Computed values

CrAlGeO$_{6}$ (space group P4$_{2}$nm) (at 300 K) was studied in r2SCAN+U, where its lattice thermal conductivity equals 16 W/(m K), its isotopically pure lattice thermal conductivity equals 16 W/(m K), its lattice thermal conductivity in 100 nm grains equals 9.2 W/(m K), its lattice thermal diffusivity equals 5.0 mm²/s, its isochoric heat capacity equals 3.12 MJ/(m³ K) and its heat capacity weighted anharmonic linewidth percent of frequency equals 1.3. Pt$_{3}$NaB (space group P6/mmm) was studied in PBEsol+SOC, where its plasma energy (a) equals 4.9 eV and its plasma energy (c) equals 5.6 eV. AlTh$_{2}$H$_{4}$ (space group I4/mcm) was studied in HSE06+SOC, where its undoped Seebeck coefficient (300 K) equals 4 μV/K, its undoped Seebeck coefficient (600 K) equals 7 μV/K and its undoped Seebeck coefficient (900 K) equals 7 μV/K. G-type lanthanum disilicate was studied in r2SCAN, where its rms displacement along one axis at 0 K (La) equals 0.034 Å, its rms displacement along one axis at 0 K (Si) equals 0.042 Å and its rms displacement along one axis at 0 K (O) equals 0.061 Å. Cu$_{2}$O (dicopper oxide) (space group Imma) was studied in HSE06+SOC, where its undoped carriers of each sign (600 K) equals 1.9e+16 per cm³ and its undoped carriers of each sign (900 K) equals 5.1e+17 per cm³. GdRbS$_{2}$ (space group R-3m) was studied in r2SCAN+rVV10, where its mean phonon frequency (Rb) equals 85 cm-1, its mean phonon frequency (Gd) equals 108 cm-1 and its mean phonon frequency (S) equals 215 cm-1. Within HSE06+SOC, p-type conduction in PtP$_{2}$S$_{6}$ (space group C2) is found to have a highest power factor over relaxation time (with a coefficient of at least 100 microvolt per K, 300 K) of 8.3 ×10¹⁰ W/(m K² s). Within HSE06+SOC, electrons as charge carriers in SnGaAgTe$_{4}$ (space group I-4) is found to have a Seebeck coefficient at 300 K (doping 1e+18 per cm³) of -379 μV/K, a Seebeck coefficient at 300 K (doping 1e+19 per cm³) of -191 μV/K, a Seebeck coefficient at 300 K (doping 1e+20 per cm³) of -68 μV/K and a Seebeck coefficient at 300 K (doping 1e+21 per cm³) of -41 μV/K.